a-InGaZnO4 (low density, 5.24 g/cc), O atom (bonded to 1 In, 1 Ga and 1 Zn; 3.06 Å from the defect) at an O vacancy holding one H (charge -1; as H on metal; the missing O was bonded to 2 In and 1 Ga; nearest metals Ga at 1.8 Å, In at 2.2 Å, In at 2.5 Å, Ga at 3.2 Å and In at 3.5 Å) by LAK on r2SCAN geometries (remark: such values missed their lab check; a learned potential made the glass; metals trap two of the electrons, and in HSE06 such forms are almost never as stable as charge +1; includes a lasting rearrangement of the glass) → ¹⁷O quadrupole coupling C_Q (eQV_zz/h) 4.81 MHz